## Sr4CuAg3Zn2 (space group Cm, #8)
DFT-PBEsol results
electronic density of states near the Fermi level (within about 0.2 eV): 0.513 states/eV per atom

## TmCuGe (space group P63mc)
HISS results
electronic density of states near the Fermi level (within about 0.2 eV): 0.128 states/eV per atom
near-EF spin polarization: 16.53 %
highest spin magnetic moment among all atomic sites: 2.006 μ_B

## Pd4Ge (space group P4/nbm, #125)
DFT-r2SCAN results
remark: doubtful
electronic density of states near the Fermi level (within about 0.2 eV): 0.443 states/eV per atom

## MnRu (space group Pm-3m), on the lattice of MnFe
MGGAC results
electronic density of states near the Fermi level (within about 0.2 eV): 0.434 states/eV per atom
mean Fermi velocity ⟨vF⟩: 7.174 10⁵ m/s
near-EF spin polarization: 55.74 %
highest spin magnetic moment among all atomic sites: 2.972 μ_B

## NbV4Au5 (space group P4/mmm, #123)
AM05 results
electronic density of states near the Fermi level (within about 0.2 eV): 1.209 states/eV per atom

## ZrHfSi (space group I4/mmm, #139)
SCAN results
electronic density of states near the Fermi level (within about 0.2 eV): 0.568 states/eV per atom

## La3Pt2CuIn3 (space group P-62m), +1.5% shear strain between [0001] and [1-100]
DFT-HSE06 results
electronic density of states near the Fermi level (within about 0.2 eV): 0.470 states/eV per atom
ΔE vs. the undeformed cell: 0.812 meV atom⁻¹
shear stress component: 0.735 GPa

## BaCdPt (space group P4/nmm, #129)
DFT-r2SCAN results
electronic density of states near the Fermi level (within about 0.2 eV): 0.271 states/eV per atom

## Nb2Si3C5 (space group I-4m2)
rMS-RPBEl results
electronic density of states near the Fermi level (within about 0.2 eV): 0.249 states/eV per atom

## Nb4Ir3Rh (space group Pmmm, #47)
DFT (LDA) results
electronic density of states near the Fermi level (within about 0.2 eV): 0.825 states/eV per atom

## Mo8Cr (space group I4/mmm, #139), +2% biaxial strain in the (001) plane, other dimensions held
r²SCAN+rVV10 results
electronic density of states near the Fermi level (within about 0.2 eV): 0.590 states/eV per atom
ΔE vs. the undeformed cell: 23.99 meV atom⁻¹
average in-plane stress (tensile positive): 12.07 GPa

## Mn4C (space group Pm-3m, #221), on the lattice of Mn4N
LDA+SOC results
electronic density of states near the Fermi level (within about 0.2 eV): 1.969 states/eV per atom
highest spin magnetic moment among all atomic sites: 3.265 μ_B
largest orbital moment magnitude on any atom: 0.029 μ_B

## TiTaNiGa5 (space group P4/mmm)
AM05+SOC results
electronic density of states near the Fermi level (within about 0.2 eV): 0.770 states/eV per atom
highest spin magnetic moment among all atomic sites: 0.293 μ_B
largest orbital moment magnitude on any atom: 0.017 μ_B

## LaIrIn2 (space group Cmcm, #63)
r²SCAN+rVV10+SOC results
electronic density of states near the Fermi level (within about 0.2 eV): 0.579 states/eV per atom

## Fe2Pb (space group P-3m1, #164)
DFT-r2SCAN results
electronic density of states near the Fermi level (within about 0.2 eV): 0.644 states/eV per atom
near-EF spin polarization: -53.01 %
highest spin magnetic moment among all atomic sites: 2.996 μ_B

## LaZrPt2Ge2 (space group P-3m1, #164), on the lattice of LaZrNi2Ge2
DFT-HSE06 results
electronic density of states near the Fermi level (within about 0.2 eV): 0.304 states/eV per atom

## GeSe3 (space group P21/m)
rev-vdW-DF2 results
electronic density of states near the Fermi level (within about 0.2 eV): 0.087 states/eV per atom

## RuIrO4 (space group Cmmm, #65)
DFT-r2SCAN results
electronic density of states near the Fermi level (within about 0.2 eV): 0.433 states/eV per atom

## HfZrLiCuSn4 (space group Pmm2, #25)
DFT (LDA) results
electronic density of states near the Fermi level (within about 0.2 eV): 0.481 states/eV per atom

## FeCo3Ni4 (space group Immm, #71), +1.6% biaxial strain in the (100) plane
OFR2 results
electronic density of states near the Fermi level (within about 0.2 eV): 1.005 states/eV per atom
near-EF spin polarization: -71.74 %
highest spin magnetic moment among all atomic sites: 2.767 μ_B

## InTe2 (space group P-3m1, #164), -0.5% biaxial strain in the (10-10) plane
HSEsol results
electronic density of states near the Fermi level (within about 0.2 eV): 0.490 states/eV per atom
mean Fermi velocity ⟨vF⟩: 8.445 10⁵ m/s

## Ba2SrIrSe6 (space group Fm-3m, #225)
DFT (LDA) results
remark: doubtful: a missing or small moment may come from starting with too little spin, or none
electronic density of states near the Fermi level (within about 0.2 eV): 1.342 states/eV per atom

## MgYPd (space group P-62m, #189)
DFT-PBEsol results
electronic density of states near the Fermi level (within about 0.2 eV): 0.779 states/eV per atom

## Sc4Bi2SeS (space group I-4m2, #119)
rev-vdW-DF2 results
electronic density of states near the Fermi level (within about 0.2 eV): 0.541 states/eV per atom